Computed values

Q: What does r²SCAN give for MgCd5Se3Te3 [No. 6]?
A: The E_form is -0.74 eV per atom.

Task: estimate the PBEsol result for antiperovskite Cu4N [Pm-3m].
Answer: E_form 0.25 eV per atom

Task: estimate the SCAN result for Ga4BPAs4 [Imm2] (remark: doubtful: it includes the strain energy of another functional's geometry).
Answer: E_form -0.22 eV per atom

Task: estimate the r²SCAN result for monocalcium aluminate (CaAl2O4) [No. 11].
Answer: E_form -3.38 eV per atom
When CaAl2O4 (P21/c) is measured, the formation enthalpy is -560 kcal/mol (298 K).

Q: What does PET-MAD-S 1.6 (machine-learned potential) give for LuAl2 [P6/mmm]?
A: The E_form is -0.47 eV per atom.

Task: estimate the PET-MAD-S 1.6 (machine-learned potential) result for NaCaClBr2 [No. 63].
Answer: E_form -2.30 eV per atom

Task: estimate the PBEsol result for Mg2Cd5STe6 [No. 8].
Answer: E_form -0.54 eV per atom

Task: estimate the LDA result for Y2MnNi4Sb3 [No. 115] (remark: doubtful: it includes the strain energy of another functional's geometry).
Answer: E_form -0.52 eV per atom

Task: estimate the r²SCAN result for TaMo2Te6 [No. 12] (remark: doubtful: it includes the strain energy of another functional's geometry).
Answer: E_form -0.28 eV per atom

Task: estimate the PBEsol result for Mg4GaSn5 [No. 123].
Answer: E_form -0.13 eV per atom

Task: estimate the SOGGA result for VCu3 [Pm-3m].
Answer: E_form 0.27 eV per atom

Q: What does PET-OMat-S (machine-learned potential) give for silver zinc tin sulfide (Ag2ZnSnS4) [No. 111] (P-42m site ordering, fraction of unlike pairs = 33%)?
A: The E_form is -0.23 eV per atom.